First-principles data

[HSE06 hybrid DFT] NbAu2 (space group P6/mmm), (11-20) surface, 9.2 Å film: computed band gap = 0.0 eV
[r²SCAN+D3(BJ)] NiNb₂S₄Se₂ (space group C2/m): computed band gap = 0.0 eV